- CaO₆Ru₂ (space group Pnma), 300 K: r²SCAN lattice thermal conductivity (a) 6.1 W/(m K), lattice thermal conductivity (b) 9.5 W/(m K), lattice thermal conductivity (c) 6.3 W/(m K)
- GeMgO₈P₂ (space group C2/m), 300 K: r²SCAN lattice thermal conductivity (a) 10 W/(m K), lattice thermal conductivity (b) 14 W/(m K), lattice thermal conductivity (c) 5.9 W/(m K)
- Cs₂F₁₂RbV₃ (space group P-1), 300 K: r2SCAN+U lattice thermal conductivity 0.83 W/(m K), isotopically pure lattice thermal conductivity 0.83 W/(m K), lattice thermal conductivity in 100 nm grains 0.80 W/(m K), lattice thermal diffusivity 0.40 mm²/s, isochoric heat capacity 2.07 MJ/(m³ K), heat capacity weighted anharmonic linewidth percent of frequency 6.7
- GaInSe₂Te₂Zn (space group P1), 600 K: r2SCAN+rVV10 lattice thermal conductivity (a) 2.1 W/(m K), lattice thermal conductivity (b) 2.2 W/(m K), lattice thermal conductivity (c) 2.7 W/(m K)
- CrVO4-type O₄PV, 600 K: r2SCAN+U lattice thermal conductivity (a) 12 W/(m K), lattice thermal conductivity (b) 9.1 W/(m K), lattice thermal conductivity (c) 8.5 W/(m K)
- CaO₃S (space group P2₁/c), 600 K: r²SCAN lattice thermal conductivity (a) 1.3 W/(m K), lattice thermal conductivity (b) 2.1 W/(m K), lattice thermal conductivity (c) 2.0 W/(m K)
- HoPO4 (space group I41/amd), at 600 K: r²SCAN lattice thermal conductivity (a) 6.9 W/(m K), lattice thermal conductivity (b) 6.9 W/(m K), lattice thermal conductivity (c) 9.3 W/(m K)
- CrO₆PdSn (space group P4₂nm), 300 K: r²SCAN lattice thermal conductivity (a) 16 W/(m K), lattice thermal conductivity (b) 16 W/(m K), lattice thermal conductivity (c) 18 W/(m K)
- As₃Cd₂Ge₂P (space group C2), 600 K: r2SCAN+rVV10 lattice thermal conductivity (a) 3.1 W/(m K), lattice thermal conductivity (b) 3.2 W/(m K), lattice thermal conductivity (c) 3.2 W/(m K)
- N₂SeZr₂ (space group P6₃/mmc), 300 K: r²SCAN lattice thermal conductivity (a) 21 W/(m K), lattice thermal conductivity (b) 21 W/(m K), lattice thermal conductivity (c) 12 W/(m K)
- SnGeSe2 (space group Pmc21), at 300 K: r2SCAN+rVV10 lattice thermal conductivity 2.0 W/(m K), isotopically pure lattice thermal conductivity 2.0 W/(m K), lattice thermal conductivity in 100 nm grains 1.5 W/(m K), lattice thermal diffusivity 1.2 mm²/s, isochoric heat capacity 1.58 MJ/(m³ K), heat capacity weighted anharmonic linewidth percent of frequency 1.8
- H₄K₂Mn₃O₁₂P₄ (space group R-3m), 300 K: r2SCAN+U lattice thermal conductivity 2.6 W/(m K), isotopically pure lattice thermal conductivity 2.7 W/(m K), lattice thermal conductivity in 100 nm grains 2.3 W/(m K), lattice thermal diffusivity 1.2 mm²/s, isochoric heat capacity 2.17 MJ/(m³ K), heat capacity weighted anharmonic linewidth percent of frequency 3.7